| Compound | Space group | Theory | Result |
|---|---|---|---|
| Zn₂(BO₃)Br | R3̄c, No. 167 | DFT-r2SCAN | average electron effective mass 0.46 m₀ |
| CsGdBeS3 | Cmcm | r²SCAN+rVV10 | cell volume per atom 26.1 Å³/atom |
| C₉H₁₀N₂S | P1̄, No. 2 | r²SCAN+rVV10 | incompressibility 14 GPa |
| Y₂NiIrZn | Imm2, No. 44 | DFT-r2SCAN | reflectance at a wavelength of 450 nm 49 %; reflectance at a wavelength of 550 nm 49 %; reflectance at a wavelength of 633 nm 49 %; reflectance at a wavelength of 650 nm 51 % |
| CoMo₂S₄ | C2/c, No. 15 | DFT-r2SCAN | Pugh ratio (K/G) 1.63; longitudinal sound velocity vL 5.79 km/s; S-wave velocity VS 3.36 km/s; average sound velocity 3.73 km/s; T_Debye 440 K; glass limit of κ_lat 1.1 W/(m K) |
| Rb2Sr2IrO6 | C2/m | DFT-r2SCAN | hole eff. mass (a direction) 2.8 m₀; hole effective mass perpendicular to the ab plane 47 m₀ |
| Ba₆Mg₅Zn | Cmmm, No. 65 | DFT-r2SCAN | imaginary part of the dielectric constant due to interband transitions at 0.5 eV 44; imaginary part of the dielectric constant due to interband transitions at 0.75 eV 34; imaginary part of the dielectric constant due to interband transitions at 1 eV 20; imaginary part of the dielectric constant due to interband transitions at 1.25 eV 10; imaginary part of the dielectric constant due to interband transitions at 1.5 eV 9.5; imaginary part of the dielectric constant due to interband transitions at 2 eV 14 |
| ScMg₄ | I4/mmm, No. 139 | DFT-r2SCAN | number of electrons in occupied 3d states per Sc atom 2.1; normalized first moment of the occupied Sc 3d projected density of states about EF -0.85 eV |
| Ba2AuAl2 | C2/c | DFT-r2SCAN | imaginary part of the dielectric constant due to interband transitions at 3 eV 10; imaginary part of the dielectric constant due to interband transitions at 5 eV 4.2 |
| RbCrP₂Se₄S₃ | C2, No. 5 | r²SCAN+rVV10 | magnetization M 0.00 μ_B/atom |
| MgPdSn | P6̄2m, No. 189 | DFT-HSE06 | calculated band-gap energy 0.00 eV |
| LaMg₁₁Pd | C2/m, No. 12 | DFT-r2SCAN | real part ε1 of the complex permittivity for 633 nm light -19; absorptive part ε2 of the complex permittivity for 633 nm light 17 |